Computed values

Calculations on D024 ZrPd3 in P63/mmc (r2SCAN structure) with r2SCAN with spin–orbit coupling + Boltzmann transport with a constant mean free path (remark: the same calculation in r2SCAN missed its lab check; a component's sign depends on the scattering that is assumed) yield an ordinary Hall coefficient for B ∥ a and ω_cτ ≪ 1 at 295 K (R_H < 0 for electrons) of -1.51 ×10⁻¹⁰ m³/C, a low-field ordinary Hall coefficient R_H at 295 K for B ∥ c of 17.0 ×10⁻¹⁰ m³/C and a directional mean of the ordinary Hall coefficient for ω_cτ ≪ 1 at 295 K (R_H < 0 for electrons) of 4.64 ×10⁻¹⁰ m³/C.
Calculations on TaNiB2 in Pnma (r2SCAN structure, axes b < a < c) with LAK + Boltzmann transport with a constant relaxation time (remark: the same calculation in r2SCAN missed its lab check on Hall coefficients for a constant mean free path; a component's sign depends on the scattering that is assumed; so anisotropic that a polycrystal's value can lie far from the mean) yield an ordinary Hall coefficient for B ∥ a and ω_cτ ≪ 1 at 295 K (R_H < 0 for electrons) of 0.954 ×10⁻¹⁰ m³/C, a 295 K ordinary Hall coeff. (low field, B along b, − for electrons, + for holes) of 8.66 ×10⁻¹⁰ m³/C, a low-field ordinary Hall coefficient R_H at 295 K for B ∥ c of 0.095 ×10⁻¹⁰ m³/C and a directional mean of the ordinary Hall coefficient for ω_cτ ≪ 1 at 295 K (R_H < 0 for electrons) of 3.24 ×10⁻¹⁰ m³/C.
Calculations on tetragonal KCu2Se2 in I4/mmm (at the r2SCAN equilibrium geometry) with PBEsol + Boltzmann transport with a constant mean free path (remark: the same calculation in r2SCAN missed its lab check; so anisotropic that a polycrystal's value can lie far from the mean) yield an ordinary Hall coefficient for B ∥ a and ω_cτ ≪ 1 at 295 K (R_H < 0 for electrons) of 6.10 ×10⁻¹⁰ m³/C, a low-field ordinary Hall coefficient R_H at 295 K for B ∥ c of 2.04 ×10⁻¹⁰ m³/C and a directional mean of the ordinary Hall coefficient for ω_cτ ≪ 1 at 295 K (R_H < 0 for electrons) of 4.75 ×10⁻¹⁰ m³/C.
Calculations on Y2Ni12As7 in P-6 (r2SCAN structure) with PBEsol + Boltzmann transport with a constant mean free path (remark: the same calculation in r2SCAN missed its lab check; so anisotropic that a polycrystal's value can lie far from the mean) yield an ordinary Hall coefficient for B ∥ a and ω_cτ ≪ 1 at 295 K (R_H < 0 for electrons) of 5.76 ×10⁻¹⁰ m³/C, a low-field ordinary Hall coefficient R_H at 295 K for B ∥ c of 14.4 ×10⁻¹⁰ m³/C and a directional mean of the ordinary Hall coefficient for ω_cτ ≪ 1 at 295 K (R_H < 0 for electrons) of 8.65 ×10⁻¹⁰ m³/C.
Calculations on tetragonal MgHg2 in I4/mmm (at the r2SCAN equilibrium geometry) with HSE06 + Boltzmann transport with a constant relaxation time (remark: the same calculation in r2SCAN missed its lab check on Hall coefficients for a constant mean free path; a component's sign depends on the scattering that is assumed) yield an ordinary Hall coefficient for B ∥ a and ω_cτ ≪ 1 at 295 K (R_H < 0 for electrons) of -0.788 ×10⁻¹⁰ m³/C, a low-field ordinary Hall coefficient R_H at 295 K for B ∥ c of -2.58 ×10⁻¹⁰ m³/C and a directional mean of the ordinary Hall coefficient for ω_cτ ≪ 1 at 295 K (R_H < 0 for electrons) of -1.39 ×10⁻¹⁰ m³/C.
With HSE06 + Boltzmann transport with a constant mean free path, we obtain for orthorhombic Hf3P2 in Pnma (r2SCAN-relaxed structure, b < c < a) (remark: the same calculation in r2SCAN missed its lab check) an ordinary Hall coefficient for B ∥ a and ω_cτ ≪ 1 at 295 K (R_H < 0 for electrons) of -7.84 ×10⁻¹⁰ m³/C, a 295 K ordinary Hall coeff. (low field, B along b, − for electrons, + for holes) of -24.4 ×10⁻¹⁰ m³/C, a low-field ordinary Hall coefficient R_H at 295 K for B ∥ c of -7.08 ×10⁻¹⁰ m³/C and a directional mean of the ordinary Hall coefficient for ω_cτ ≪ 1 at 295 K (R_H < 0 for electrons) of -13.1 ×10⁻¹⁰ m³/C.
Calculations on orthorhombic BaCuSn2 in Cmcm (r2SCAN-optimized geometry with lattice parameters c < a < b) with r2SCAN + Boltzmann transport with a constant mean free path (remark: this method missed its lab check; the bands' parts of the mean Hall coefficient nearly cancel, so unequal scattering could change even its sign; so anisotropic that a polycrystal's value can lie far from the mean) yield an ordinary Hall coefficient for B ∥ a and ω_cτ ≪ 1 at 295 K (R_H < 0 for electrons) of 3.73 ×10⁻¹⁰ m³/C, a 295 K ordinary Hall coeff. (low field, B along b, − for electrons, + for holes) of 0.327 ×10⁻¹⁰ m³/C, a low-field ordinary Hall coefficient R_H at 295 K for B ∥ c of -3.68 ×10⁻¹⁰ m³/C and a directional mean of the ordinary Hall coefficient for ω_cτ ≪ 1 at 295 K (R_H < 0 for electrons) of 0.125 ×10⁻¹⁰ m³/C.
With r2SCAN + Boltzmann transport with a constant mean free path, we obtain for θ-CuAl2 in I4/mcm (at the r2SCAN equilibrium geometry) (remark: this method missed its lab check; a component's sign depends on the scattering that is assumed; the bands' parts of the mean Hall coefficient nearly cancel, so unequal scattering could change even its sign) an ordinary Hall coefficient for B ∥ a and ω_cτ ≪ 1 at 295 K (R_H < 0 for electrons) of 0.856 ×10⁻¹⁰ m³/C, a low-field ordinary Hall coefficient R_H at 295 K for B ∥ c of 0.087 ×10⁻¹⁰ m³/C and a directional mean of the ordinary Hall coefficient for ω_cτ ≪ 1 at 295 K (R_H < 0 for electrons) of 0.600 ×10⁻¹⁰ m³/C.
Calculations on tetragonal YCoGa5 in P4/mmm (at the r2SCAN equilibrium geometry) with r2SCAN + Boltzmann transport with a constant mean free path (remark: this method missed its lab check; the mean Hall coefficient's sign depends on the scattering that is assumed; the bands' parts of the mean Hall coefficient nearly cancel, so unequal scattering could change even its sign) yield an ordinary Hall coefficient for B ∥ a and ω_cτ ≪ 1 at 295 K (R_H < 0 for electrons) of 2.15 ×10⁻¹⁰ m³/C, a low-field ordinary Hall coefficient R_H at 295 K for B ∥ c of -1.96 ×10⁻¹⁰ m³/C and a directional mean of the ordinary Hall coefficient for ω_cτ ≪ 1 at 295 K (R_H < 0 for electrons) of 0.775 ×10⁻¹⁰ m³/C.
With LAK + Boltzmann transport with a constant relaxation time, we obtain for hexagonal Laves phase LaOs2 (at the r2SCAN equilibrium geometry) (remark: the same calculation in r2SCAN missed its lab check on Hall coefficients for a constant mean free path; a component's sign depends on the scattering that is assumed) an ordinary Hall coefficient for B ∥ a and ω_cτ ≪ 1 at 295 K (R_H < 0 for electrons) of 2.01 ×10⁻¹⁰ m³/C, a low-field ordinary Hall coefficient R_H at 295 K for B ∥ c of -3.22 ×10⁻¹⁰ m³/C and a directional mean of the ordinary Hall coefficient for ω_cτ ≪ 1 at 295 K (R_H < 0 for electrons) of 0.265 ×10⁻¹⁰ m³/C.
With LAK + Boltzmann transport with a constant mean free path, we obtain for B11 ZrAg in P4/nmm (r2SCAN structure) (remark: the same calculation in r2SCAN missed its lab check; a component's sign depends on the scattering that is assumed) an ordinary Hall coefficient for B ∥ a and ω_cτ ≪ 1 at 295 K (R_H < 0 for electrons) of 1.74 ×10⁻¹⁰ m³/C, a low-field ordinary Hall coefficient R_H at 295 K for B ∥ c of -0.449 ×10⁻¹⁰ m³/C and a directional mean of the ordinary Hall coefficient for ω_cτ ≪ 1 at 295 K (R_H < 0 for electrons) of 1.01 ×10⁻¹⁰ m³/C.
With PBEsol + Boltzmann transport with a constant mean free path, we obtain for YCu4In in F-43m (r2SCAN structure) (remark: the same calculation in r2SCAN missed its lab check; its Fermi surface is small, so slight doping could change this greatly) an ordinary R_H at 295 K (low-field limit, negative if electron-like) of 17.2 ×10⁻¹⁰ m³/C.
Calculations on orthorhombic Ni5Al3 in Cmmm (r2SCAN-optimized geometry with lattice parameters c < a < b) with LAK + Boltzmann transport with a constant relaxation time (remark: the same calculation in r2SCAN missed its lab check on Hall coefficients for a constant mean free path) yield an ordinary Hall coefficient for B ∥ a and ω_cτ ≪ 1 at 295 K (R_H < 0 for electrons) of -0.415 ×10⁻¹⁰ m³/C, a 295 K ordinary Hall coeff. (low field, B along b, − for electrons, + for holes) of -2.62 ×10⁻¹⁰ m³/C, a low-field ordinary Hall coefficient R_H at 295 K for B ∥ c of -0.318 ×10⁻¹⁰ m³/C and a directional mean of the ordinary Hall coefficient for ω_cτ ≪ 1 at 295 K (R_H < 0 for electrons) of -1.12 ×10⁻¹⁰ m³/C.
Calculations on Heusler Ni2TiGa in Fm-3m (at the r2SCAN equilibrium geometry) with r2SCAN with spin–orbit coupling + Boltzmann transport with a constant mean free path (remark: the same calculation in r2SCAN missed its lab check; the lattice has imaginary phonons at 295 K in one or more functionals; the mean Hall coefficient's sign depends on the scattering that is assumed) yield an ordinary R_H at 295 K (low-field limit, negative if electron-like) of -0.156 ×10⁻¹⁰ m³/C.
Calculations on La2B3Cl in P-6m2 (r2SCAN structure) with LAK + Boltzmann transport with a constant mean free path (remark: the same calculation in r2SCAN missed its lab check; the mean Hall coefficient's sign depends on the scattering that is assumed) yield an ordinary Hall coefficient for B ∥ a and ω_cτ ≪ 1 at 295 K (R_H < 0 for electrons) of -1.20 ×10⁻¹⁰ m³/C, a low-field ordinary Hall coefficient R_H at 295 K for B ∥ c of -4.85 ×10⁻¹⁰ m³/C and a directional mean of the ordinary Hall coefficient for ω_cτ ≪ 1 at 295 K (R_H < 0 for electrons) of -2.42 ×10⁻¹⁰ m³/C.
With PBEsol + Boltzmann transport with a constant relaxation time, we obtain for tetragonal La2Rh2Cd in P4/mbm (at the r2SCAN equilibrium geometry) (remark: the same calculation in r2SCAN missed its lab check on Hall coefficients for a constant mean free path) an ordinary Hall coefficient for B ∥ a and ω_cτ ≪ 1 at 295 K (R_H < 0 for electrons) of -6.00 ×10⁻¹⁰ m³/C, a low-field ordinary Hall coefficient R_H at 295 K for B ∥ c of -12.4 ×10⁻¹⁰ m³/C and a directional mean of the ordinary Hall coefficient for ω_cτ ≪ 1 at 295 K (R_H < 0 for electrons) of -8.13 ×10⁻¹⁰ m³/C.
With r2SCAN + Boltzmann transport with a constant mean free path, we obtain for orthorhombic ScNiB4 in Pbam (r2SCAN-optimized geometry with lattice parameters c < a < b) (remark: this method missed its lab check; the mean Hall coefficient's sign depends on the scattering that is assumed; the bands' parts of the mean Hall coefficient nearly cancel, so unequal scattering could change even its sign; so anisotropic that a polycrystal's value can lie far from the mean) an ordinary Hall coefficient for B ∥ a and ω_cτ ≪ 1 at 295 K (R_H < 0 for electrons) of -2.85 ×10⁻¹⁰ m³/C, a 295 K ordinary Hall coeff. (low field, B along b, − for electrons, + for holes) of -3.84 ×10⁻¹⁰ m³/C, a low-field ordinary Hall coefficient R_H at 295 K for B ∥ c of 5.81 ×10⁻¹⁰ m³/C and a directional mean of the ordinary Hall coefficient for ω_cτ ≪ 1 at 295 K (R_H < 0 for electrons) of -0.294 ×10⁻¹⁰ m³/C.
With PBEsol + Boltzmann transport with a constant mean free path, we obtain for NiAs-type RhBi (at the r2SCAN equilibrium geometry) (remark: the same calculation in r2SCAN missed its lab check; the lattice has imaginary phonons at 295 K in one or more functionals; the mean Hall coefficient's sign depends on the scattering that is assumed) an ordinary Hall coefficient for B ∥ a and ω_cτ ≪ 1 at 295 K (R_H < 0 for electrons) of -0.113 ×10⁻¹⁰ m³/C, a low-field ordinary Hall coefficient R_H at 295 K for B ∥ c of 0.380 ×10⁻¹⁰ m³/C and a directional mean of the ordinary Hall coefficient for ω_cτ ≪ 1 at 295 K (R_H < 0 for electrons) of 0.051 ×10⁻¹⁰ m³/C.
Calculations on tetragonal Zr2Rh in I4/mcm (at the r2SCAN equilibrium geometry) with r2SCAN with spin–orbit coupling + Boltzmann transport with a constant relaxation time (remark: the same calculation in r2SCAN missed its lab check on Hall coefficients for a constant mean free path; the lattice has imaginary phonons at 295 K in one or more functionals) yield an ordinary Hall coefficient for B ∥ a and ω_cτ ≪ 1 at 295 K (R_H < 0 for electrons) of 1.68 ×10⁻¹⁰ m³/C, a low-field ordinary Hall coefficient R_H at 295 K for B ∥ c of -2.58 ×10⁻¹⁰ m³/C and a directional mean of the ordinary Hall coefficient for ω_cτ ≪ 1 at 295 K (R_H < 0 for electrons) of 0.261 ×10⁻¹⁰ m³/C.
With r2SCAN with spin–orbit coupling + Boltzmann transport with a constant mean free path, we obtain for YRhB4 in Pbam (r2SCAN structure, axes c < a < b) (remark: the same calculation in r2SCAN missed its lab check; the mean Hall coefficient's sign depends on the scattering that is assumed) an ordinary Hall coefficient for B ∥ a and ω_cτ ≪ 1 at 295 K (R_H < 0 for electrons) of -2.83 ×10⁻¹⁰ m³/C, a 295 K ordinary Hall coeff. (low field, B along b, − for electrons, + for holes) of 3.68 ×10⁻¹⁰ m³/C, a low-field ordinary Hall coefficient R_H at 295 K for B ∥ c of -4.99 ×10⁻¹⁰ m³/C and a directional mean of the ordinary Hall coefficient for ω_cτ ≪ 1 at 295 K (R_H < 0 for electrons) of -1.38 ×10⁻¹⁰ m³/C.
Calculations on tetragonal HfSb2 in P4/nmm (at the r2SCAN equilibrium geometry) with HSE06 + Boltzmann transport with a constant mean free path (remark: the same calculation in r2SCAN missed its lab check; may not be converged; so anisotropic that a polycrystal's value can lie far from the mean) yield an ordinary Hall coefficient for B ∥ a and ω_cτ ≪ 1 at 295 K (R_H < 0 for electrons) of 4.68 ×10⁻¹⁰ m³/C, a low-field ordinary Hall coefficient R_H at 295 K for B ∥ c of 2.65 ×10⁻¹⁰ m³/C and a directional mean of the ordinary Hall coefficient for ω_cτ ≪ 1 at 295 K (R_H < 0 for electrons) of 4.00 ×10⁻¹⁰ m³/C.
With HSE06 + Boltzmann transport with a constant relaxation time, we obtain for orthorhombic Mg2Pb in Pnma (at the r2SCAN equilibrium geometry, lattice constants ordered b < a < c) (remark: the same calculation in r2SCAN missed its lab check on Hall coefficients for a constant mean free path; a component's sign depends on the scattering that is assumed) an ordinary Hall coefficient for B ∥ a and ω_cτ ≪ 1 at 295 K (R_H < 0 for electrons) of -3.81 ×10⁻¹⁰ m³/C, a 295 K ordinary Hall coeff. (low field, B along b, − for electrons, + for holes) of -19.7 ×10⁻¹⁰ m³/C, a low-field ordinary Hall coefficient R_H at 295 K for B ∥ c of -5.95 ×10⁻¹⁰ m³/C and a directional mean of the ordinary Hall coefficient for ω_cτ ≪ 1 at 295 K (R_H < 0 for electrons) of -9.83 ×10⁻¹⁰ m³/C.
Calculations on tetragonal YPt2Si2 in P4/nmm (at the r2SCAN equilibrium geometry) with r2SCAN with spin–orbit coupling + Boltzmann transport with a constant relaxation time (remark: the same calculation in r2SCAN missed its lab check on Hall coefficients for a constant mean free path) yield an ordinary Hall coefficient for B ∥ a and ω_cτ ≪ 1 at 295 K (R_H < 0 for electrons) of 1.32 ×10⁻¹⁰ m³/C, a low-field ordinary Hall coefficient R_H at 295 K for B ∥ c of 0.131 ×10⁻¹⁰ m³/C and a directional mean of the ordinary Hall coefficient for ω_cτ ≪ 1 at 295 K (R_H < 0 for electrons) of 0.921 ×10⁻¹⁰ m³/C.
With r2SCAN + Boltzmann transport with a constant relaxation time, we obtain for orthorhombic HfBi2 in Pnnm (r2SCAN-optimized geometry with lattice parameters c < a < b) (remark: this method missed its lab check on Hall coefficients for a constant mean free path; without dispersion, so weakly bound layers or chains may lie too far apart; the mean Hall coefficient's sign depends on the scattering that is assumed; so anisotropic that a polycrystal's value can lie far from the mean) an ordinary Hall coefficient for B ∥ a and ω_cτ ≪ 1 at 295 K (R_H < 0 for electrons) of 6.88 ×10⁻¹⁰ m³/C, a 295 K ordinary Hall coeff. (low field, B along b, − for electrons, + for holes) of -7.75 ×10⁻¹⁰ m³/C, a low-field ordinary Hall coefficient R_H at 295 K for B ∥ c of -13.9 ×10⁻¹⁰ m³/C and a directional mean of the ordinary Hall coefficient for ω_cτ ≪ 1 at 295 K (R_H < 0 for electrons) of -4.93 ×10⁻¹⁰ m³/C.
With LAK + Boltzmann transport with a constant mean free path, we obtain for hexagonal YMgAg in P-62m (at the r2SCAN equilibrium geometry) (remark: the same calculation in r2SCAN missed its lab check; so anisotropic that a polycrystal's value can lie far from the mean) an ordinary Hall coefficient for B ∥ a and ω_cτ ≪ 1 at 295 K (R_H < 0 for electrons) of 1.40 ×10⁻¹⁰ m³/C, a low-field ordinary Hall coefficient R_H at 295 K for B ∥ c of 4.14 ×10⁻¹⁰ m³/C and a directional mean of the ordinary Hall coefficient for ω_cτ ≪ 1 at 295 K (R_H < 0 for electrons) of 2.31 ×10⁻¹⁰ m³/C.
Calculations on orthorhombic YPtSn in Pnma (at the r2SCAN equilibrium geometry, lattice constants ordered b < a < c) with LAK + Boltzmann transport with a constant relaxation time (remark: the same calculation in r2SCAN missed its lab check on Hall coefficients for a constant mean free path; a component's sign depends on the scattering that is assumed; so anisotropic that a polycrystal's value can lie far from the mean) yield an ordinary Hall coefficient for B ∥ a and ω_cτ ≪ 1 at 295 K (R_H < 0 for electrons) of 8.59 ×10⁻¹⁰ m³/C, a 295 K ordinary Hall coeff. (low field, B along b, − for electrons, + for holes) of 0.646 ×10⁻¹⁰ m³/C, a low-field ordinary Hall coefficient R_H at 295 K for B ∥ c of 5.05 ×10⁻¹⁰ m³/C and a directional mean of the ordinary Hall coefficient for ω_cτ ≪ 1 at 295 K (R_H < 0 for electrons) of 4.76 ×10⁻¹⁰ m³/C.
With LAK + Boltzmann transport with a constant relaxation time, we obtain for trigonal Pt2In3 in P-3m1 (at the r2SCAN equilibrium geometry) (remark: the same calculation in r2SCAN missed its lab check on Hall coefficients for a constant mean free path) an ordinary Hall coefficient for B ∥ a and ω_cτ ≪ 1 at 295 K (R_H < 0 for electrons) of 5.25 ×10⁻¹⁰ m³/C, a low-field ordinary Hall coefficient R_H at 295 K for B ∥ c of 5.45 ×10⁻¹⁰ m³/C and a directional mean of the ordinary Hall coefficient for ω_cτ ≪ 1 at 295 K (R_H < 0 for electrons) of 5.32 ×10⁻¹⁰ m³/C.
With r2SCAN + Boltzmann transport with a constant mean free path, we obtain for hexagonal LaAg3Al2 in P6/mmm (at the r2SCAN equilibrium geometry) (remark: this method missed its lab check) an ordinary Hall coefficient for B ∥ a and ω_cτ ≪ 1 at 295 K (R_H < 0 for electrons) of 1.46 ×10⁻¹⁰ m³/C, a low-field ordinary Hall coefficient R_H at 295 K for B ∥ c of 3.41 ×10⁻¹⁰ m³/C and a directional mean of the ordinary Hall coefficient for ω_cτ ≪ 1 at 295 K (R_H < 0 for electrons) of 2.11 ×10⁻¹⁰ m³/C.
Calculations on hexagonal LaNi4B in P6/mmm (at the r2SCAN equilibrium geometry) with PBEsol + Boltzmann transport with a constant relaxation time (remark: the same calculation in r2SCAN missed its lab check on Hall coefficients for a constant mean free path; so anisotropic that a polycrystal's value can lie far from the mean) yield an ordinary Hall coefficient for B ∥ a and ω_cτ ≪ 1 at 295 K (R_H < 0 for electrons) of 2.30 ×10⁻¹⁰ m³/C, a low-field ordinary Hall coefficient R_H at 295 K for B ∥ c of 8.37 ×10⁻¹⁰ m³/C and a directional mean of the ordinary Hall coefficient for ω_cτ ≪ 1 at 295 K (R_H < 0 for electrons) of 4.32 ×10⁻¹⁰ m³/C.
Calculations on orthorhombic Lu2Au in Pnma (at the r2SCAN equilibrium geometry, lattice constants ordered b < a < c) with r2SCAN with spin–orbit coupling + Boltzmann transport with a constant relaxation time (remark: the same calculation in r2SCAN missed its lab check on Hall coefficients for a constant mean free path; the mean Hall coefficient's sign depends on the scattering that is assumed) yield an ordinary Hall coefficient for B ∥ a and ω_cτ ≪ 1 at 295 K (R_H < 0 for electrons) of 11.4 ×10⁻¹⁰ m³/C, a 295 K ordinary Hall coeff. (low field, B along b, − for electrons, + for holes) of -30.0 ×10⁻¹⁰ m³/C, a low-field ordinary Hall coefficient R_H at 295 K for B ∥ c of 20.1 ×10⁻¹⁰ m³/C and a directional mean of the ordinary Hall coefficient for ω_cτ ≪ 1 at 295 K (R_H < 0 for electrons) of 0.490 ×10⁻¹⁰ m³/C.
With HSE06 + Boltzmann transport with a constant relaxation time, we obtain for Li3Al2 in R-3m (r2SCAN structure) (remark: the same calculation in r2SCAN missed its lab check on Hall coefficients for a constant mean free path) an ordinary Hall coefficient for B ∥ a and ω_cτ ≪ 1 at 295 K (R_H < 0 for electrons) of 1.75 ×10⁻¹⁰ m³/C, a low-field ordinary Hall coefficient R_H at 295 K for B ∥ c of 4.38 ×10⁻¹⁰ m³/C and a directional mean of the ordinary Hall coefficient for ω_cτ ≪ 1 at 295 K (R_H < 0 for electrons) of 2.62 ×10⁻¹⁰ m³/C.
With r2SCAN + Boltzmann transport with a constant relaxation time, we obtain for tetragonal Mg2Ir5AlB2 in P4/mbm (at the r2SCAN equilibrium geometry) (remark: this method missed its lab check on Hall coefficients for a constant mean free path; a component's sign depends on the scattering that is assumed; so anisotropic that a polycrystal's value can lie far from the mean) an ordinary Hall coefficient for B ∥ a and ω_cτ ≪ 1 at 295 K (R_H < 0 for electrons) of 2.14 ×10⁻¹⁰ m³/C, a low-field ordinary Hall coefficient R_H at 295 K for B ∥ c of 0.148 ×10⁻¹⁰ m³/C and a directional mean of the ordinary Hall coefficient for ω_cτ ≪ 1 at 295 K (R_H < 0 for electrons) of 1.48 ×10⁻¹⁰ m³/C.